Calculated properties

At the DFT (r2SCAN) level, the (401) surface of Fe13Ge2 in C2/m shows a surface energy σ of 2.2 J/m².